DFT results

compound	symmetry	theory	result
AgCoO2	#194	r²SCAN+U	average partial charge on silver by Bader partitioning 0.52 e; average partial charge on cobalt by Bader partitioning 1.51 e; average partial charge on oxygen by Bader partitioning -1.02 e
La2Pd2Si	Immm	r²SCAN	DOS at EF 0.30 per eV per atom
VCrRhIr	#47	r²SCAN	elastic stiffness constant C44 146 GPa; elastic stiffness constant C55 160 GPa; elastic stiffness constant C66 166 GPa
Mo3Mn	#223	r²SCAN	dNN(Mo–Mo) 2.47 angstrom; closest Mo–Mn contact distance 2.76 angstrom
LiPuO2	#14	r²SCAN	electron effective mass at 5° from [10−1] 1.2 m_e; effective electron mass in the b direction 6.5 m_e; electron effective mass at 2° from [101] 8.8 m_e
Rb3AgPu2O9	#164	r²SCAN+U	silver electric field gradient (Vzz) -0.56 ×10²¹ V/m²; EFG asymmetry parameter η at the Ag site 0.00
Hf4ZnC2As	P-6m2	r²SCAN	plasma frequency 4.20 eV; Fermi velocity vF (rms) 4.55 ×10⁵ m/s; resistivity–mean free path product (ρλ) 13.7 ×10⁻¹⁶ Ω m²; plasma frequency along the direction where it is lowest 1.90 eV; largest principal value of ωp 4.96 eV; ρ × λ (best axis) 9.94 ×10⁻¹⁶ Ω m²
Ba2LaCu5S6	#12	r²SCAN	energy offset between the first and second valence bands 0.02 eV
BiScO3	#161	r²SCAN shifted to the HSE06 gap	no(589 nm) 2.38; c-axis refractive index at 589 nm 2.33
Ba2Pt4AgAs3	#115	r²SCAN	wavelength at the reflectance minimum 410 nm; dip reflectivity R_dip 35 %
La2IrB10	Pbam	r²SCAN	compression modulus 195 GPa
ordered HgTe0.5Se0.5	#122	r²SCAN+rVV10	L* (CIELAB colour) 67; CIE 1976 a* coordinate 0.00; colour coordinate b* 7; C*ab 7